| crystal | symmetry | case | functional | remark | result |
|---|---|---|---|---|---|
| sphalerite ZnSe | - | Vac_Zn-Vac_Zn complex, in its lowest form at each charge | DD-r2SCAN | the pair may not be bound; not checked against measurements | lowest principal value of the force dipole tensor at defect charge q = -3, Fermi level at the top of the valence band (positive when it dilates the crystal) -10.2 eV; middle principal elastic dipole moment at charge -3, Fermi level at VBM (sign convention: positive expands the crystal) -7.5 eV; largest principal value of the elastic dipole tensor in charge state -3 with the Fermi level at the VBM (positive for lattice expansion) -6.4 eV |
| an adlayer of atomic F on Al/Cu-terminated θ-CuAl2(101) | - | 1.41 nm² cell | optB88-vdW//rev-vdW-DF2 | not checked against measurements; the surface itself rearranges; at best metastable in rev-vdW-DF2; lies above a mixture of thinner and denser layers in rev-vdW-DF2 | mean formation energy per adsorbate at 8.5 per nm², against F2(g) -4.31 eV |
| gaseous VO(OMe) | - | name: methoxooxovanadium | binary-encounter-Bethe (BEB) theory on G0W0 levels//ωB97X-D3(BJ) | not checked against measurements | Maxwellian EII rate coefficient at kT_e = 2 eV 3.3e-16 m³/s; Maxwellian EII rate coefficient at kT_e = 3 eV 2.5e-15 m³/s; Maxwellian EII rate coefficient at kT_e = 5 eV 1.5e-14 m³/s; Maxwellian EII rate coefficient at kT_e = 10 eV 7.4e-14 m³/s |
| tin-doped InP (F-43m) with a dopant concentration of 3.1×10²⁰ atoms/cm³ (1.56% of the phosphorus replaced) | - | periodic array of neutral dopants, at the undoped r2SCAN+rVV10 lattice, no spin-orbit coupling | LAK on r2SCAN geometries | not checked against measurements; its carriers are neither clearly free nor bound | net magnetisation per impurity atom 0.97 μB; on-site magnetic moment of tin 0.19 μB; magnetic moment on the nearest neighbors of Sn 0.10 μB |
| wurtzite ZnO | P63mc | Br on O's site, charge +1, no free-carrier scattering, 1e20 defects/cm³, averaged over directions | PBEsol (partly with r2SCAN force constants) + T-matrix and Boltzmann transport | the same calculation in r2SCAN missed its lab check on dopants that give free carriers; the defect's scattering is probably a little low | κ_lat at 300 K with the defect modeled as a pure force-constant perturbation 34.2 W/m-K |
| the reaction CH3CH2I* → CH2CH2I* + H* on Pt(111) | - | - | rev-vdW-DF2 | not checked against measurements | ΔrE for separately adsorbed species -0.05 eV |
| the reaction Al(CH3)2Cl* + RuCl4* → Al(CH3)2Cl2* + RuCl3* on Al/Ru-terminated RuAl(110) | - | - | rev-vdW-DF2 | this method puts whole depositions too far uphill; a bond is so stretched that an adsorbate may be little more than its pieces | ΔrE for separately adsorbed species 0.60 eV |
| antipolar Pbca phase of Hf0.25Zr0.75O2 with Al substituted on 12.5% of the cation sites and 3.12% of the O sites vacant for charge compensation | - | stress-free, one quasi-random Zr21Hf7Al4O62 cell | r2SCAN+rVV10 | - | ECN of O 3.3; mean bond length of oxygen atoms 2.101 Å |
| CH3OH* dissociating to CH3* + OH* on Rh(211) carrying 1.7 preadsorbed (EtCp) per square nanometre | - | 1.78 nm² cell | rev-vdW-DF2 | this method missed its lab check on clean surfaces' barriers; a lower path, on which other bonds change too, may exist | activation barrier relative to the adsorbed reactant 1.53 eV; reverse reaction barrier with respect to separately adsorbed products 2.44 eV; TS energy vs. gas-phase reactant 0.77 eV |
| AlSb | #216 | C_i center | HSE06 | a lower state may be missing; a charge may not be stable; unreliable, as a larger cell changes the relaxation energy greatly; this method missed its lab check on levels | dFC (hole capture, initial charge state -1) 0.40 eV |
| Ti(0001) (clean surface) | - | ordered monolayer of the amine C10H6F17N (R-NH2 → RNH2*, R = 1H,1H,2H,2H-perfluorodecyl), 2.25 molecules per nm², 1 per cell | rev-vdW-DF2 | this kind of calculation missed its lab check; r2SCAN+rVV10's magnetism here may be an artefact; without spin, though the layer may be magnetic | monolayer thickness (top atom of the uncoated surface to top atom of the molecules, excluding H) 11.1 Å |
| SiO2 on Si(001) | - | O atom (bonded to 2 Si at 1.59 to 1.63 Å with an angle of 143°; 3.9 Å from the defect's centre; 0.2 Å into the Si from the interface) at C on Si's site with added H (charge -1; 3.8 Å into the Si from the interface) in a stack | HSE06 | one small model of the interface | O IAO charge (ground state) -0.93 e |